DFT results

## B₂BeP₄Si (space group I4̄, #82), temperature: 300
DFT-r2SCAN results
lattice thermal conductivity along the most conductive direction at 300 K (BTE, r2SCAN): 171.34 W m-1 K-1
directionally averaged lattice thermal conductivity κl at 300 K for a monoisotopic composition (Peierls–Boltzmann equation, r2SCAN): 172.53 W m-1 K-1
r2SCAN BTE 4ph share of heat-carrying phonon scattering at T = 300 K: 3.0 %
phonon MFP at 50% of cumulative κL at 300 K from the Boltzmann transport equation with r2SCAN: 489.6 nm
r2SCAN phonon thermal conductivity in the a direction at 300 K from Boltzmann transport theory: 171.34 W m-1 K-1
κL along b at 300 K (r2SCAN, phonon BTE): 171.34 W m-1 K-1

## ErRu₄Zr₃(321) surface (space group Im3̄m, #229)
r2SCAN+U results
surface formation energy: 2.4 J m⁻²

## Al₄As₄SZn (space group R3m, #160)
DFT-r2SCAN results
calculated density: 3.76 g cm⁻³
energy above the lowest-energy combination of other phases: 6 meV atom⁻¹
cohesive energy: 3.72 eV per atom

## H₄Mg₃O(011̄3) surface (space group P3m1, #156)
r2SCAN+rVV10 results
surface formation energy: 0.6 J m⁻²